First-principles data

At the r2SCAN level, BiSb2S3 in P-3m1 (wavelength: 1550, thickness: 10) shows a 1550 nm reflectivity of 44 %, a plasmonic quality factor −ε1/ε2 at 1550 nm of 0.00, a lightness in CIE L*a*b* colour space of 75, a CIELAB red–green component of -1, a CIE b* of -6 and a CIE 1976 a,b chroma of 6.